DFT-PBE gives MgHgZnTe3 [P3m1] (-1.5% biaxial strain in the (0001) plane) a length of lattice vector a of 4.487 angstrom, a c lattice constant of 11.32 angstrom, a volumetric mass density of 5.661 g/cm^3, an average nearest-neighbor distance of 2.752 angstrom, a minimum first-shell coordination distance d_min of Mg of 2.780 angstrom and a longest center-to-vertex distance in the Mg coordination polyhedron of 2.813 angstrom.
DFT-PBEsol predicts that YAl₂N₃ [Cmc2₁] (-1% uniaxial strain along [010]) has a length of lattice vector a of 10.16 angstrom, a unit-cell parameter b of 5.690 angstrom, a c lattice constant of 5.120 angstrom, a volumetric mass density of 4.147 g/cm^3, an average nearest-neighbor distance of 1.945 angstrom and a minimum first-shell coordination distance d_min of Y of 2.247 angstrom.
DFT-PBEsol predicts that CdZnS₂ [P4̄m2] (at 3 GPa) has a length of lattice vector a of 3.875 angstrom, a c lattice constant of 5.599 angstrom, a volumetric mass density of 4.777 g/cm^3, an average nearest-neighbor distance of 2.350 angstrom, a minimum first-shell coordination distance d_min of Zn of 2.307 angstrom and a longest center-to-vertex distance in the Zn coordination polyhedron of 2.307 angstrom.
PBE+D3(BJ) predicts that TaPt3S2Se6 [Pm] has a length of lattice vector a of 8.229 angstrom, a unit-cell parameter b of 3.613 angstrom, a c lattice constant of 8.261 angstrom, a volumetric mass density of 8.902 g/cm^3, an average nearest-neighbor distance of 2.459 angstrom and a β (conventional cell) of 97.86 degrees.
DFT-PBE predicts that K₂TaNbO₆ [P4/mmm] (-2.4% uniaxial strain along [001]) has a length of lattice vector a of 4.041 angstrom, a c lattice constant of 7.858 angstrom, a volumetric mass density of 5.798 g/cm^3, an average nearest-neighbor distance of 2.156 angstrom, a minimum first-shell coordination distance d_min of Nb of 1.963 angstrom and a longest center-to-vertex distance in the Nb coordination polyhedron of 2.021 angstrom.
DFT-PBEsol gives BiSbO₄ [P2₁/c] a length of lattice vector a of 5.748 angstrom, a unit-cell parameter b of 8.580 angstrom, a c lattice constant of 7.734 angstrom, a volumetric mass density of 7.400 g/cm^3, an average nearest-neighbor distance of 1.998 angstrom and a β (conventional cell) of 111.7 degrees.
DFT-r2SCAN predicts that IrMoO5 [Amm2] (+2.4% biaxial strain in the (001) plane) has a length of lattice vector a of 3.852 angstrom, a unit-cell parameter b of 4.019 angstrom, a c lattice constant of 12.27 angstrom, a volumetric mass density of 6.439 g/cm^3, an average nearest-neighbor distance of 1.913 angstrom and a minimum first-shell coordination distance d_min of O of 1.768 angstrom.
Experimentally, unstrained HfTiO4 (Pbcn) has a density of 7.21 g/cm³. DFT-PBEsol gives HfTiO₄ [P2₁/c] (-1% uniaxial strain along [100]) a length of lattice vector a of 5.542 angstrom, a unit-cell parameter b of 4.760 angstrom, a c lattice constant of 5.596 angstrom, a volumetric mass density of 7.090 g/cm^3, an average nearest-neighbor distance of 1.966 angstrom and a minimum first-shell coordination distance d_min of O of 1.932 angstrom.
DFT-r2SCAN gives Zr₅C₂N₃ [C2/m] (+1.5% uniaxial strain along [100]) a length of lattice vector a of 10.54 angstrom, a unit-cell parameter b of 4.618 angstrom, a c lattice constant of 7.376 angstrom, a volumetric mass density of 6.887 g/cm^3, an average nearest-neighbor distance of 2.300 angstrom and a minimum first-shell coordination distance d_min of Zr of 2.288 angstrom.
DFT-PBE gives MnWF₆ [R3̄] (+0.8% biaxial strain in the (0001) plane) a length of lattice vector a of 5.689 angstrom, a c lattice constant of 14.22 angstrom, a volumetric mass density of 4.408 g/cm^3, an average nearest-neighbor distance of 2.004 angstrom, a minimum first-shell coordination distance d_min of F of 1.987 angstrom and a longest center-to-vertex distance in the F coordination polyhedron of 2.121 angstrom.
DFT-PBEsol predicts that RuRhAl₂ [P4/mmm] (at 12 GPa) has a length of lattice vector a of 2.922 angstrom, a c lattice constant of 5.856 angstrom, a volumetric mass density of 8.566 g/cm^3 and an average nearest-neighbor distance of 2.524 angstrom.
PBE+D3(BJ) gives As₈Te₉ [R3̄m] (-1.5% biaxial strain in the (0001) plane) a length of lattice vector a of 3.966 angstrom, a c lattice constant of 96.48 angstrom, a volumetric mass density of 6.624 g/cm^3, an average nearest-neighbor distance of 2.813 angstrom, a minimum first-shell coordination distance d_min of As of 2.613 angstrom and a longest center-to-vertex distance in the As coordination polyhedron of 2.952 angstrom.
DFT-PBEsol gives Sr₂TiZrO₆ [P4/mmm] (at 6 GPa) a length of lattice vector a of 5.594 angstrom, a c lattice constant of 3.990 angstrom, a volumetric mass density of 5.457 g/cm^3, an average nearest-neighbor distance of 2.115 angstrom, a minimum first-shell coordination distance d_min of Sr of 2.797 angstrom and a longest center-to-vertex distance in the Sr coordination polyhedron of 2.810 angstrom.
PBE+U predicts that MnNiAlO4 [Imma] has a length of lattice vector a of 5.770 angstrom, a unit-cell parameter b of 5.969 angstrom and a c lattice constant of 8.440 angstrom.
Experiment gives Li (P63/mmc) a = 3.111 Å (alpha, hcp (Mg type), below 72 K) and a density of 0.544 g/cm³ (hcp, 78 K, X-ray diffraction). DFT-PBE predicts that hexagonal close-packed Li has a length of lattice vector a of 3.030 angstrom, a c lattice constant of 5.068 angstrom, a volumetric mass density of 0.572 g/cm^3 and an average nearest-neighbor distance of 3.030 angstrom.
PBE+U gives Gd₄HfSb₉ [P4/n] a length of lattice vector a of 9.320 angstrom and a c lattice constant of 9.191 angstrom.